At the PBEsol level, the (11-20) surface of ordered Ge0.5Si2.5C (space group P3m1) (8.4 Å thick film) shows an E_surf of 0.6 J/m².

According to TM, an antimony-on-selenium substitution in HgAl2SeTe3 (space group P1) (1/5 substitution) has a total spin magnetic moment of the cell of 0.998 μB and a highest spin magnetic moment among all atomic sites of 0.275 μB.

At the rVV10 level, ZrSnSe4 (space group Cmc21) shows a cell volume per atom of 27 Å³/atom.

According to HSE03, an arsenic-on-nitrogen substitution in Sc3GeN2 (space group P63/mmc) (1/12 substitution) has a density of electronic states g(E) within roughly 0.4 eV on either side of the Fermi level of 0.177 states/eV per atom.

At the HSE06 level, the (0 0 1) surface of Nb (space group Cccm) (14.4 Å thick film) shows a density of electronic states g(E) within roughly 0.2 eV on either side of the Fermi level of 0.969 states/eV per atom.

According to HSE06, the neutral tellurium vacancy in Cs2TeCl4I2 (space group I4/mmm) (36-atom host supercell) has a mean outward relaxation of the nearest neighbours around the defect of 0.243 angstrom and a largest atomic shift in the host crystal of 1.375 angstrom.

At the PBEsol level, an iron-on-cobalt substitution in Hf2CoGe2 (space group Cmmm) (1/6 substitution) (remark: doubtful: it relaxed to a cell whose proportions differ from the given one's by over 8%) shows a density of electronic states g(E) within roughly 0.4 eV on either side of the Fermi level of 0.468 states/eV per atom, a spin polarization near EF of 0.02 %, a total spin magnetic moment of the cell of 0.519 μB and a highest spin magnetic moment among all atomic sites of 0.500 μB.

According to rVV10, a nanosheet of Cu2MoSe4 (space group I-42m) (2-layer stack) has a cleavage energy of 0.4 J/m².

At the PBEsol level, the (1 0 0) surface of EuOBr (space group P4/nmm) (9.9 Å thick film) shows a net spin moment of 2.0 μB/atom.

According to r²SCAN, the (0 1 0) surface of Co6Ni3Cu (space group Amm2) (12.3 Å thick film) has a density of electronic states g(E) within roughly 0.2 eV on either side of the Fermi level of 0.719 states/eV per atom, a spin polarization near EF of -61.49 % and a highest spin magnetic moment among all atomic sites of 2.122 μB.

According to OFR2, Ta substituting for Al in monoclinic AlNbO4 (space group C2/m) (1 in 6) has a total spin magnetic moment of the cell of 2 μB and a highest spin magnetic moment among all atomic sites of 0.601 μB.

At the r²SCAN level, a boron-on-carbon substitution (site 1 of 2) in Si7C (space group Cm) (doped with 25% boron) shows a density of electronic states g(E) within roughly 0.4 eV on either side of the Fermi level of 0.101 states/eV per atom.

At the r²SCAN level, a neutral H vacancy (site 1 of 2) in Li3H3N2 (space group Pm) (32-atom cell, from the pure elements) shows a ΔEf of 2.2 eV.

According to LDA, a silicon-on-arsenic substitution in Ga7AlP6As2 (space group Cmm2) (1/4 substitution) (remark: doubtful: it includes the strain energy of another functional's geometry) has a ΔE_sub of 1.4 eV.

At the MACE-MPA-0 (machine-learned potential) level, Ni5Pd3Cu4Sn4 (space group Pmmm) shows a formation energy of -0.2 eV/atom.

According to HSE06, Mg2CdZnSe4 (space group Cm) has a calculated electronic band gap of 2.6 eV.

According to PBEsol, Hf2ReS3Se2Te (space group Cm) has a density of electronic states g(E) within roughly 0.4 eV on either side of the Fermi level of 0.253 states/eV per atom.

At the revM06 level, a neutral Ag vacancy in AgFeI4 (space group I-4) (30-atom cell) (remark: not the ground state; doubtful) shows a calculated largest energy gap near the Fermi level of 2.185 eV.

At the HSEsol level, a gallium-on-germanium substitution (site 2 of 3) in Ca2Cu3AlGe4 (space group P-4m2) (doped with 12.5% gallium) shows a density of electronic states g(E) within roughly 0.4 eV on either side of the Fermi level of 0.207 states/eV per atom.

According to HSE06, the (10-10) surface of Zr3CuAl3Si2 (space group P-62m) (5.8 Å thick film) has a density of electronic states g(E) within roughly 0.2 eV on either side of the Fermi level of 0.556 states/eV per atom.

At the vdW-DF2 level, neutral antisite aluminum on the iron sublattice in FeCo3Al2 (space group P4/mmm) (24-atom host supercell) shows a density of electronic states g(E) within roughly 0.4 eV on either side of the Fermi level of 0.503 states/eV per atom, a spin polarization near EF of -3.30 %, a total spin magnetic moment of the cell of 15.31 μB and a highest spin magnetic moment among all atomic sites of 2.734 μB.

At the PBEsol level, a lithium-on-silicon substitution (site 1 of 2) in SiO2 (space group P212121) (1/8 substitution) shows a ΔE_sub of 10.7 eV.

At the LDA level, the (1 1 0) surface of IrRh4 (space group I4/m) (12.7 Å thick film) (remark: doubtful: it includes the strain energy of another functional's geometry) shows an E_surf of 3.4 J/m².

According to LDA, the neutral zirconium self-interstitial in Zr2Sn (space group I4/mmm) (27-atom host supercell) (remark: doubtful: the average over energy may be far from the value at the Fermi level itself, and can even change the other way) has a density of electronic states g(E) within roughly 0.4 eV on either side of the Fermi level of 0.810 states/eV per atom.